Calculated properties

Calculations on ordered Sn0.5Ge0.5 [P63mc] (6 GPa) with revPBE yield an enthalpy difference with respect to the zincblende (ZB) structure of 14.78 meV atom⁻¹.